Calculated properties

With rev-vdW-DF2, we obtain for adsorbed CH2CNC on Ru(0001) with preadsorbed CN at 3.9 per nm² (A = 1.02 nm²) (remark: the layer rearranges into a higher form than its reference, and a lower one may exist) a shortest C-Ru distance (adsorbate C, surface Ru) of 1.98 Å, a shortest N-Ru distance (adsorbate N, surface Ru) of 2.19 Å, a longest carbon-nitrogen bond length in the adsorbate of 1.40 Å, an internal C-C bond length of the adsorbate of 1.44 Å and a longest carbon-hydrogen bond length in the adsorbate of 1.10 Å.